First-principles data

Formula; Symmetry; Functional; Volume [Å³ per atom]
orthorhombic HgCd₂MgO₄; Cmmm; PBEsol; 12.4